crystal	symmetry	method	remark	d_avg (Si site to first-shell neighbours) [Å]
Ag2AuPdSi6	P2	DFT (r2SCAN)	-	2.656
AgIn4LiSi2Sr2	Amm2	DFT (r2SCAN)	doubtful: the result may have an error that comes from the set-up or the analysis	2.739